DFT results

HSE06 gives the point defect N_F in trigonal YOF (remark: the host's gap may be too narrow) a transition level above valence band (+3/+2) of 1.69 eV, a transition level below conduction band (+3/+2) of 4.94 eV, a transition level above valence band (+2/+1) of 2.14 eV, a transition level below conduction band (+2/+1) of 4.49 eV, a transition level above valence band (+1/-1) of 2.96 eV and a transition level below conduction band (+1/-1) of 3.67 eV. r2SCAN with HSE06 band edges + a hydrogenic model with r2SCAN's band mass predicts that the point defect Bi_Zn in ZnInGaO4 in R3m, rhombohedral (remark: spin-orbit coupling matters here, and is left out; the host's gap may be too narrow) has a transition level above valence band (+1/0) of 3.00 eV and a transition level below conduction band (+1/0) of 0.03 eV. HSE06 gives the point defect B_i in alpha-As2Se3 (remark: a charge may not be stable; a lower state may be missing; this method missed its lab check) a transition level above valence band (+3/+1) of 0.18 eV and a transition level below conduction band (+3/+1) of 1.88 eV. HSE06 gives Ge on Se's site in free-standing monolayer GeSe (puckered) (remark: depends on the cell's size; an unsure charge correction; such values missed their lab check) a transition level above valence band (+2/+1) of -0.57 eV, a transition level below conduction band (+2/+1) of 2.47 eV and a transition level relative to the vacuum level (+2/+1) of -5.68 eV.